First-principles data

- intermetallic NiAg2Al5 (R3m), Au-on-Ag substitution (next to 6 Ag and 6 Al), 1/8 substitution: DFT-r2SCAN lattice constant a 2.862 Å, c-axis length 52.25 Å, average bond length at the dopant site (12 nearest neighbors) 2.821 Å, lattice volume change on a per-atom basis 0.029 %